First-principles data

N$_{2}$* on Ru(0001) bearing 1.9 pre-adsorbed 1,3-cyclohexadiene (chd) molecules per nm², 1.59 nm² cell, chd: 1,3-cyclohexadiene by optB88-vdW//rev-vdW-DF2 (remark: the same calculation in rev-vdW-DF2 missed its lab check on clean surfaces) → energy of adsorption (negative = exothermic) -0.86 eV
Al$_{2}$Te$_{3}$ analogue of monolayer α-In$_{2}$Se$_{3}$, in a form with sixfold metals and the middle anion centred (AbCaB), on its own relaxed lattice by PBEsol (remark: not checked against measurements; the gap closes away from the polar form, so it's sensitive to the k-mesh) → total-energy difference E − E(polar) 73.48 meV per 5-atom cell
2H-phase MoSe$_{2}$ (P63/mmc) with 4.17% W-for-Mo substitution (dopant concentration 6.7×10²⁰ cm⁻³), bulk layered material, ordered neutral dopants, lattice constants fixed at pristine r2SCAN+rVV10 values, SOC neglected by TASK on r2SCAN+rVV10 geometries (remark: not checked against measurements) → root-mean-square matrix element for electron scattering by dopants, multiplied by the cell volume, at wavevector transfer 0.63 Å⁻¹ and 0.01 eV from the band edge 5 eV Å³
Sb-doped Si$_{3}$Ge (P-4m2, 0.521% of Si sites substituted, 1.9×10²⁰ cm⁻³), ordered-alloy crystal, periodically repeated neutral dopant, C2v site next to 2 Si and 2 Ge, fixed undoped r2SCAN cell, no spin–orbit coupling by LAK on r2SCAN geometries (remark: the same calculation in HSE06 missed its lab check; another form is close in energy, and other methods may prefer it) → conductivity effective mass along c (pristine host, rigid-band model, same electron density) 0.315 mₑ, optical effective mass for E ⊥ c (pure host, rigid bands, equal electron count) 0.557 mₑ
m-hafnium(IV) oxide, Ta$_\text{Hf}$-Ca$_\text{Hf}$ pair, charge -2, spin 1/2, about C1 symmetry, nucleus: Hf with 7 O at 2.06 to 2.25 Å, 3.43 Å from the atom with the most spin by HSE06 (remark: hardly checked against measurements for such a metal; the isotropic part lacks core polarization) → isotropic hyperfine coupling constant of ¹⁷⁷Hf 9.65 MHz, ¹⁷⁷Hf anisotropic hyperfine parameter b (A∥ = a + 2b) 0.34 MHz
bare (0001) face of hexagonal-phase La$_{2}$O$_{3}$, etch step COF2(g) → COF (on 1 La and 1 O) + F (on 3 La), with the surface's La-O formed (COF2 breaking its C-F bond), cell area 1.20 nm² by r2SCAN+rVV10 (remark: the saddle covers only a later part of the step; charges from the smooth valence density) → Bader effective charge of the reacting La atom at the reaction's saddle point 2.13 e, Bader effective charge of the reacting O atom at the reaction's saddle point -1.33 e, Bader effective charge of the reacting C atom at the reaction's saddle point 2.33 e, Bader effective charge of the reacting F atom at the reaction's saddle point -0.68 e
(111)-oriented BaTiO$_{3}$/BaSnO$_{3}$ perovskite superlattice, stress-free R$\bar{3}$m phase, 2/2 cation-plane repeat, pseudocubic a ≤ b ≤ c, monodomain, clamped (constant strain) at 0 K by LDA (remark: the same calculation in r2SCAN+rVV10 missed its lab check) → minimum principal static relative permittivity 37.2, principal static dielectric constant ε$_{2}$ (ε$_{1}$ ≤ ε$_{2}$ ≤ ε$_{3}$) 102, largest principal zero-frequency dielectric constant 102
OH-terminated amorphous InGaZnO$_{4}$ (6.9 OH nm⁻²), loss peak (mostly the bend of OH bonded to Hf and In) in the infrared difference spectrum (after less before, reacting groups only, field normal to the surface, 20 cm-1 line width) of the step O-HfCl3* + H2O → O-HfCl2(OH)* + HCl (earlier: HfCl4 binds at O-H and loses Cl as HCl), 1.2 nm² surface cell by r2SCAN+rVV10 (remark: such values missed their lab check in r2SCAN+rVV10; one small patch, and a learned potential made the glass; other bonds also changed, which the equation doesn't show; the product may have lower forms) → harmonic vibrational frequency 1218 cm^-1